Calculated properties

Lu₃SnC (2 1 0) in No. 221 by r²SCAN+rVV10 -> surface formation energy 1.8 J/m2
Fe₄Ir (0 0 1) in No. 87 by r²SCAN -> surface formation energy 2.7 J/m2
Ni₃InGa₂ (101̄0) in No. 191, non-spin-polarized by r²SCAN -> surface formation energy 1.5 J/m2
Cu2MgIn2S5 in C222, (101) surface by r²SCAN -> surface formation energy 0.6 J/m2
germanium ditelluride (GeTe₂) in No. 122, (0 0 1) slab by r²SCAN+rVV10 -> surface formation energy 0.4 J/m2
LiAg7 in P4/mmm, (112) surface by r²SCAN -> surface formation energy 0.9 J/m2
NiNb2O6 in P42/mnm, (111) surface by r²SCAN+U+rVV10 -> surface formation energy 1.4 J/m2
Hg₈Zn₇BeS₁₆ (2 1̄ 5) in No. 1 by r²SCAN -> surface formation energy 0.3 J/m2
BiSbS3 in Pnma, (201) surface by r²SCAN+rVV10 -> surface formation energy 0.4 J/m2
Ba₃PbTe₄ (1 0 2) in No. 47 by r²SCAN+rVV10 -> surface formation energy 0.4 J/m2
Ta₂ZnGa₅ (1 1 2) in No. 115 by r²SCAN -> surface formation energy 1.6 J/m2
YHf₅N₆ (1 0 1̄) in No. 12 by r²SCAN -> surface formation energy 1.6 J/m2
Ca2ZnAsN in P4/mmm, (001) surface by r²SCAN -> surface formation energy 1.0 J/m2
Ti₂Be₂Ga (0 6 1) in No. 65 by r²SCAN -> surface formation energy 2.3 J/m2
PmCd₂Sn (0 0 1) in No. 123 by r²SCAN -> surface formation energy 0.7 J/m2
ScNiAl in P-62m, (10-11) surface, no spin by r²SCAN -> surface formation energy 1.8 J/m2
PbTi3O7 in P21/m, (010) surface by r²SCAN -> surface formation energy 0.8 J/m2
Nb₅As₄ (2 1 0) in No. 87 by r²SCAN -> surface formation energy 1.2 J/m2
Sr16GeSi7O32 in P1, (100) surface by r²SCAN -> surface formation energy 1.0 J/m2
BaCoO₂ (1 1 0) in No. 63 by r²SCAN -> surface formation energy 0.7 J/m2
Ba₆Au₃Sb (0 3 1) in No. 38 by r²SCAN -> surface formation energy 0.4 J/m2
Ta₃Mo₄ (1 1 2) in No. 139 by r²SCAN -> surface formation energy 3.1 J/m2
Mn₁₁Sb₈ (0 1 1) in No. 31 by r²SCAN (remark: perhaps lowered by a distortion) -> surface formation energy 0.6 J/m2
La3PI3 in I4132, (100) surface by r²SCAN -> surface formation energy 0.4 J/m2